* TaTi2Mo3Al2 (C2): r2SCAN meta-GGA average of the 14 shortest interatomic distances from the Ti site 2.930 Å